First-principles data

With r2SCAN on HSE06 geometries, we obtain for C at the B position next to a missing B atom in cubic BN (charge -1, spin 1/2, about Cs symmetry, nucleus: B with 4 N at 1.51 to 1.59 Å, 1.51 Å from the atom with the most spin) (remark: in a test radical the isotropic part was over 25% off the all-electron value) an isotropic ¹¹B hyperfine coupling a of -20.7 MHz and an axial ¹¹B hyperfine coupling b (A∥ = a + 2b) of 2.39 MHz. Calculations on B at the C position next to B at the Si position in zinc-blende SiC (3C polytype, charge +1, spin 1/2, about Cs symmetry, nucleus: B with 3 Si at 1.93 to 1.99 Å, part of the defect and with the most spin) with PBEsol on HSE06 geometries (remark: probably depends on the cell's size) yield an isotropic ¹¹B hyperfine coupling a of 5.95 MHz, an axial ¹¹B hyperfine coupling b (A∥ = a + 2b) of 13.8 MHz, a quadrupole coupling eQVzz/h of ¹¹B of 4.77 MHz and a net spin on the atom (in its Voronoi cell) of 0.187 electrons.